Simulation summary

crystal  system  theory  remark  result
a Si dangling bond (backed by two Si and one O) near the interface of HfO2 on Si(001)  0.6 Å into the Si from interface 2, the lower (001) face of Si against HfO2, total charge 0, reaction: Si-H + HF → Si-F + H2  r2SCAN+rVV10 + transition-state theory with a kT/h prefactor  one path at one site in one model; not checked against measurements  log10 kf (kf in s⁻¹, ZPE-corrected) at 125 °C -0.4; log10 kf (kf in s⁻¹, ZPE-corrected) at 400 °C 5.3; log10(k_reverse [s⁻¹]) at 125 °C, incl. ZPE -17.3; log10(k_reverse [s⁻¹]) at 400 °C, incl. ZPE -4.7
a regular Al-Sn bond near the interface of amorphous Al2O3 on SnO(001)  0.7 Å into the SnO from interface 1, total charge 0, reaction: Al-Sn + HCl → Al-Cl + H-Sn  HSE06+D3(BJ) + transition-state theory with a kT/h prefactor  one path at one site in one model; not checked against measurements  log10 kf (kf in s⁻¹, ZPE-corrected) at 125 °C -0.9; log10 kf (kf in s⁻¹, ZPE-corrected) at 400 °C 5.0; log10(k_reverse [s⁻¹]) at 125 °C, incl. ZPE 3.6; log10(k_reverse [s⁻¹]) at 400 °C, incl. ZPE 7.6
near-interface Si dangling bond with three Si back-bonds at SiO2/Si(001) in model 3  0.8 Å into the Si from interface 2, total charge 0, reaction: Si• + H2O → Si-OH + H  HSE06 + transition-state theory with a kT/h prefactor  one path at one site in one model; the bonds that change differ from those named; the released atom ends up bonded, not free; the reactants have a lower arrangement; not checked against measurements  log10 kf (kf in s⁻¹, ZPE-corrected) at 125 °C 3.2; log10 kf (kf in s⁻¹, ZPE-corrected) at 400 °C 7.4
near-interface Si-O bond (regular, non-defective) in the SiO2/Ge(001) stack  1.8 Å into the amorphous SiO2 from interface 1, total charge 0, reaction: Si-O + H2 → Si-H + H-O  r2SCAN+rVV10 + transition-state theory with a kT/h prefactor  one path at one site in one model; may include a change elsewhere in the stack; not checked against measurements  log10 kf (kf in s⁻¹, ZPE-corrected) at 125 °C -18.7; log10 kf (kf in s⁻¹, ZPE-corrected) at 400 °C -5.5; log10(k_reverse [s⁻¹]) at 125 °C, incl. ZPE -0.5; log10(k_reverse [s⁻¹]) at 400 °C, incl. ZPE 5.2
V_N near the Al0.25Ga0.75N/GaN(0001) interface, with the Al0.25Ga0.75N pseudomorphic  6.0 Å into the Al0.25Ga0.75N from interface 1, the Ga face, (0001), of GaN against Al0.25Ga0.75N, total charge +2, reaction: H in the N vacancy → the vacancy + H on a nearby anion  HSE06 + transition-state theory with a kT/h prefactor  one path at one site in one model; not checked against measurements  log10 kf (kf in s⁻¹, ZPE-corrected) at 125 °C -15.5; log10 kf (kf in s⁻¹, ZPE-corrected) at 400 °C -3.7; log10(k_reverse [s⁻¹]) at 125 °C, incl. ZPE 4.2; log10(k_reverse [s⁻¹]) at 400 °C, incl. ZPE 8.0